We ran DFT-PBEsol on the (112̄0) InGaAsSb surface in P3m1, trigonal (film thickness 8.7 Å) and found that its theoretical minimum vertical band gap is 1.040 eV.

We ran DFT-PBE on zircon-type YAsO4 in I41/amd and found that its low-frequency dielectric constant is 10.4.

We ran DFT (LDA) on the point defect I_S (site 1 of 2) in Sn₃S₂Se₄ in Cm, monoclinic (site fraction 1/6) (remark: doubtful: it includes the strain energy of another functional's geometry) and found that its substitution energy is -0.01 eV.

We ran HSE06@PBE on the (110) zinc-blende SiGe surface in F4̄3m, cubic (3.9 Å slab, dangling bonds saturated with H) and found that its theoretical minimum vertical band gap is 2.862 eV.